Calculated properties

With transition-state theory on ωB97M-V//r2SCAN+rVV10, we obtain for the reaction [C5H7O2]* + Ru(dmpd)2 → dmpd* + [C5H7O2]Ru(dmpd) (Ru(dmpd)2 = bis(2,4-dimethylpentadienyl)ruthenium) at a full inhibitor layer of acetylacetone (enol) (bound by Hacac + NH2* → C5H7O2* + NH3; 3.4 per nm²) on amorphous Si3N4 with 4.3×10¹⁴ cm⁻² NH2 and 4.3×10¹⁴ cm⁻² NH (A = 1.16 nm², P = 10 Pa) (remark: not checked against measurements; from a constrained structure, not a true saddle; its edge-sharing tetrahedra may be unusually reactive; one patch of a glass that a learned potential made; the final products' energy is unknown; the slab has a lower form; with estimated vibrations) a log10 of the net rate per site in s⁻¹, ignoring competing reactions (150 °C) of -87.6, a log10 of the net rate per site in s⁻¹, ignoring competing reactions (250 °C) of -71.3 and a log10 of the net rate per site in s⁻¹, ignoring competing reactions (350 °C) of -60.2.

Calculations on the reaction TiBr4 → TiBr3* + Br* on clean Ru(0001) (A = 1.01 nm², P = 10 Pa) with transition-state theory on r2SCAN+rVV10 (remark: this method missed its lab check on sticking probabilities; a higher saddle may lie on the way; other bonds change too; the adsorbed molecule has a nearly broken bond; the product can fall back, so it assumes a further step that takes 1 s) yield a log10 of the net rate per site in s⁻¹, ignoring competing reactions (150 °C) of 2.2, a log10 of the net rate per site in s⁻¹, ignoring competing reactions (250 °C) of 1.7, a log10 of the net rate per site in s⁻¹, ignoring competing reactions (350 °C) of 1.4 and a log10 of the net rate per site in s⁻¹, ignoring competing reactions (450 °C) of 1.2.

With transition-state theory on optB88-vdW//r2SCAN+rVV10, we obtain for the reaction Ru(PhEt)(Et-chd) → Ru(PhEt)* + Et-chd (Ru(PhEt)(Et-chd) = (1-ethyl-1,4-cyclohexadiene)(ethylbenzene)ruthenium) on methylated amorphous SiO2 (a model of SiOCH), with 2.8 Si-CH3 and 1.4 OH per nm² (1.45 nm² cell, gas at 10 Pa) (remark: r2SCAN+rVV10 missed its lab check on sticking probabilities; a lower path may exist; an upper limit; from a constrained structure, not a true saddle; one patch of a glass that a learned potential made; other bonds change too; the final products' energy is unknown; the product isn't quite the equation's; the slab may have a lower form; with estimated vibrations) a log10 of the net rate per site in s⁻¹, ignoring competing reactions (150 °C) of -11.6, a log10 of the net rate per site in s⁻¹, ignoring competing reactions (250 °C) of -9.9, a log10 of the net rate per site in s⁻¹, ignoring competing reactions (350 °C) of -8.7 and a log10 of the net rate per site in s⁻¹, ignoring competing reactions (450 °C) of -7.8.